Computed values

Within r²SCAN, B at the Si site with added H near the SiO2/Si(001) interface, interface structure 2 (in the silicon, 8.0 Å away from interface 1) (remark: one site in one model; one charge is only metastable; the passivant doesn't stay bonded at the defect; its depth differs with its charge; the same calculation in HSE06 missed its lab check) is found to have a (0/-2) charge transition level above the Si VBM of 1.12 eV and a (-1/-2) charge transition level above the Si VBM of 1.22 eV.